HfPt2Ni [I4/mmm, No. 139] was studied in PET-OMat-S (machine-learned potential), where its elastic stiffness constant C44 equals 104.9 GPa, its Poisson's ratio νH in the Hill approximation equals 0.319, its vL (polycrystal) equals 4.384 km/s, its isotropic aggregate VS equals 2.260 km/s and its elastic Debye temperature θD equals 302.8 K.
Within EAM (force field), Fe2Ni3Cu [P4/mmm, No. 123] is found to have an elastic stiffness constant C44 of 102.2 GPa, a Poisson's ratio νH in the Hill approximation of 0.311, a vL (polycrystal) of 5.062 km/s, an isotropic aggregate VS of 2.650 km/s and an elastic Debye temperature θD of 392.6 K.
Within MACE-MPA-0 (machine-learned potential), Ni2CoAl4 [P4/mmm, No. 123] is found to have an elastic stiffness constant C44 of 82.70 GPa, a Poisson's ratio νH in the Hill approximation of 0.279, a vL (polycrystal) of 6.882 km/s, an isotropic aggregate VS of 3.811 km/s and an elastic Debye temperature θD of 534.0 K.
Ti5V2 [I4/mmm, No. 139] was studied in PET-OMat-S (machine-learned potential), where its elastic stiffness constant C44 equals 12.49 GPa, its Poisson's ratio νH in the Hill approximation equals 0.429, its vL (polycrystal) equals 5.092 km/s, its isotropic aggregate VS equals 1.790 km/s and its elastic Debye temperature θD equals 239.1 K.
Ti2FePd9 [P4/mmm, No. 123] was studied in EAM (force field), where its elastic stiffness constant C44 equals 61.34 GPa, its Poisson's ratio νH in the Hill approximation equals 0.384, its vL (polycrystal) equals 4.550 km/s, its isotropic aggregate VS equals 1.973 km/s and its elastic Debye temperature θD equals 268.3 K.
Within EAM (force field), PtCo3Ni [R3m, No. 160] is found to have an elastic stiffness constant C44 of 53.80 GPa, a Poisson's ratio νH in the Hill approximation of 0.356, a vL (polycrystal) of 4.629 km/s, an isotropic aggregate VS of 2.186 km/s and an elastic Debye temperature θD of 321.3 K.
Na4SrCSe [P-6m2, No. 187] was studied in MACE-MPA-0 (machine-learned potential) (remark: doubtful: it relaxed to a cell whose proportions differ from the given one's by over 8%), where its elastic stiffness constant C44 equals 2.85 GPa and its Poisson's ratio νH in the Hill approximation equals 0.453.
Within MACE-MPA-0 (machine-learned potential), Nb2Ir2In [P4/mbm, No. 127] is found to have an elastic stiffness constant C44 of 77.92 GPa and a Poisson's ratio νH in the Hill approximation of 0.360.